Simulation summary

Task: estimate the r²SCAN with HSE06's shift result for SnSe glass (atomic ratio Sn:Se = 15:85) (remark: a learned potential made the glass).
Answer: real part of the refractive index at 1550 nm 2.697

Task: estimate the r²SCAN with HSE06's shift result for GeSbSe glass (atomic ratio Ge:Sb:Se = 31:14:55) (remark: a learned potential made the glass).
Answer: real part of the refractive index at 1550 nm 3.373

Q: What does r²SCAN give for GeTeS glass (atomic ratio Ge:Te:S = 33:49:18) (remark: a learned potential made the glass)?
A: The low-frequency dielectric constant is 21.6.

Task: estimate the r²SCAN result for Sn18.4In8.3Ge8O65.3 glass (remark: a learned potential made the glass).
Answer: low-frequency dielectric constant 14.2

Task: estimate the r²SCAN+rVV10 result for Al24.4Y11.2P3.1O61.2 glass (remark: a learned potential made the glass).
Answer: mass density 3.739 g cm⁻³, Young's modulus 120 GPa, average coordination number of the cations 4.96, mean bond distance 1.972 Å and formation energy per atom (E_form) -3.36 eV per atom

Q: What does r²SCAN give for In22.2Ga11.5Zn4W2O60.4 glass (remark: a learned potential made the glass)?
A: The low-frequency dielectric constant is 15.5.

Task: estimate the r²SCAN+rVV10 result for SiAsSe glass (atomic ratio Si:As:Se = 36:28:36) (remark: a learned potential made the glass).
Answer: mass density 3.590 g cm⁻³, Young's modulus 26.5 GPa, CN_avg 3.00, mean bond distance 2.357 Å and formation energy per atom (E_form) -0.163 eV per atom

Q: What does r²SCAN+D3 give for amorphous Ge40Sb14Si6Te30.8Se9.2 (remark: a learned potential made the glass)?
A: The formation energy per atom (ΔE_f) is 0.0517 eV per atom.

Q: What does r²SCAN+rVV10 give for amorphous Hf75Sr19Al6 oxynitride with 28% N (remark: a learned potential made the glass)?
A: The mass density is 8.249 g cm⁻³, the Young's modulus is 125 GPa, the average coordination number of the cations is 5.91, the mean bond distance is 2.211 Å and the formation energy per atom (E_form) is -3.03 eV per atom.

Task: estimate the r²SCAN with HSE06's shift result for GeAsTeSe glass (atomic ratio Ge:As:Te:Se = 48:14:30:8) (remark: a learned potential made the glass).
Answer: real part of the refractive index at 1550 nm 4.606

Task: estimate the r²SCAN+rVV10 result for non-crystalline HZO (Hf:Zr = 64:36) (remark: a learned potential made the glass).
Answer: mass density 8.020 g cm⁻³, Young's modulus 148 GPa, average coordination number of the cations 6.39, mean bond distance 2.114 Å and formation energy per atom (E_form) -3.70 eV per atom

Task: estimate the a learned potential result for AsSbTeS glass (atomic ratio As:Sb:Te:S = 27:6:50.9:16.1).
Answer: mass density 5.112 g cm⁻³, number density (ρ_N) 31.52 atoms/nm³ and ⟨CN⟩ 2.532

Task: estimate the r²SCAN+rVV10 result for amorphous Ge42As28Se30 (remark: a learned potential made the glass).
Answer: mass density 4.877 g cm⁻³, Young's modulus 38.6 GPa, CN_avg 3.13, mean bond distance 2.464 Å and formation energy per atom (E_form) -0.0249 eV per atom

Q: What does r²SCAN with HSE06's shift give for GeAsTeSe glass (atomic ratio Ge:As:Te:Se = 46:17:24:13) (remark: a learned potential made the glass)?
A: The real part of the refractive index at 1550 nm is 4.373.

Q: What does r²SCAN give for amorphous Si72Al17Sc11 oxynitride with 30% N (remark: a learned potential made the glass)?
A: The formation energy per atom (ΔE_f) is -2.383 eV per atom.

Task: estimate the r²SCAN with HSE06's shift result for Si17.5La7.4B6.7P3.5O64.9 glass (remark: a learned potential made the glass).
Answer: real part of the refractive index at 633 nm 1.591

Q: What does r²SCAN give for amorphous Hf77Nb23 oxide (remark: a learned potential made the glass)?
A: The low-frequency dielectric constant is 19.3.

Q: What does r²SCAN give for amorphous Co74P18Nb8 (remark: a learned potential made the glass)?
A: The mass density is 8.244 g cm⁻³, the CN_avg is 12.1, the mean bond distance is 2.525 Å and the formation energy per atom (E_form) is -0.136 eV per atom.

Q: What does r²SCAN give for La17.6Hf11.2Sr11.2O60 glass (remark: a learned potential made the glass)?
A: The low-frequency dielectric constant is 21.4.

Q: What does r²SCAN give for In19Sn13.1Ge4.4O63.5 glass (remark: a learned potential made the glass)?
A: The low-frequency dielectric constant is 14.9.

Task: estimate the r²SCAN result for amorphous Si61Sr39 oxide (remark: a learned potential made the glass).
Answer: low-frequency dielectric constant 8.39